DFT results

cubic indium(III) oxide, Fe_In, In site, CN = 6 (O), d_avg = 2.19 Å, M = 4 μB (q = +1), 5 μB (q = 0) | HISS (remark: the host also self-traps holes; such barriers missed their lab check, and real ones can be far lower) | classical hole trapping barrier from configuration-coordinate potential energy curves, defect charge 0 before capture: 0.00 eV | Marcus hole-capture barrier, q = 0: 0.01 eV
amorphous SiO2 bearing 4.1 fluorine atoms per square nanometer, surface Si atom (bonded to 3 O, and to Cl of the adsorbate; 3.3 Å below the adsorbate-free surface's top heavy atom) beside reacted MoOCl4 (split into Cl3MoO (on O) and Cl (on Si)), areal coverage of 0.69 per square nanometer | HSE06 ΔSCF on r2SCAN+rVV10 geometries (remark: its lab check passed, but had no case like this; one small patch, and a learned potential made the glass; the surface is metastable, as it has a lower form; other products may be lower) | silicon 2p3/2 ionisation energy referred to the adsorbate-free surface's vacuum level after calibration against a single measured line: 109.47 eV | Si 2p3/2 chemical shift referenced to the substrate's own Si 2p3/2 line: -0.10 eV
surface reaction Mo(NH3)Br4(ads) → Mo(NH2)Br4(ads) + H(ads) on the Mo/N-terminated (001) plane of β-Mo2N | r2SCAN+rVV10//rev-vdW-DF2 (remark: the same calculation in rev-vdW-DF2 missed its lab check; may include the slab's own magnetism) | Ea from the adsorbed reactant: 1.34 eV
F at a subsurface interstitial site of Cu(111), 2.0 F nm⁻², minimum-energy subsurface site no deeper than 2.15 Å | BEEF-vdW on rescaled rev-vdW-DF2 geometries (remark: the same calculation in rev-vdW-DF2 missed its lab check on pure metals) | ΔE_abs = E(host + F) + ½ E(H2, gas) − E(host) − E(HF, gas): 2.15 eV | E_rel with respect to F_ads: 2.44 eV
otherwise H-saturated Si(001)(2×1) containing rebonded SB steps, reaction AsH3(g) → AsH2* + H* (dissociative adsorption; AsH2 goes to the Si atom and H to the Ge atom) at two neighbouring rebonded atoms at a step's foot (bare Si and bare Ge), A = 4.73 nm² per surface cell | r2SCAN+rVV10 | zero-point energy correction to the activation energy from the adsorbed state: -0.06 eV | ZPE correction to the transition state energy, referenced to the separated reactants: 0.01 eV | ZPE contribution to the adsorption energy of the precursor state before reaction: 0.07 eV | zero-point correction to ΔE_rxn, from the separated reactants to the product: 0.05 eV
sapphire (aluminum oxide), F_O-V_Al pair, charge -1, spin 1/2, about C1 symmetry, nucleus: Al with 6 O at 1.75 to 2.08 Å, 1.94 Å from the atom with the most spin | PBEsol on HSE06 geometries (remark: the isotropic part lacks core polarization) | a_iso(²⁷Al): -13.6 MHz | axial part b of the aluminum-27 hyperfine interaction (A∥ = A_iso + 2b): 0.87 MHz
an O vacancy in a stack of amorphous SiO2 between TiN(001) electrodes with 1.7 more O per nm², 8.5 Å from the electrode's outer plane at interface 1, in the amorphous SiO2, at a site bonded to 2 Si, 8.6×10¹³ per cm² | r²SCAN (remark: one site in one model) | formal charge state of the defect at the electrode's EF: 0.00 e | Bader charge transfer from defect to electrode, in electrons gained by the electrode: 0.00 | shortest distance between Si atoms across the vacancy: 2.39 Å
sphalerite-structure GaN:(Ca,Zr) with 4.17 at.% Ca and 4.17 at.% Zr relative to all cations, cell and ions relaxed to zero stress, single Ga44Ca2Zr2N48 SQS cell | r2SCAN+rVV10 (remark: not checked against measurements) | a-axis length: 4.540 Å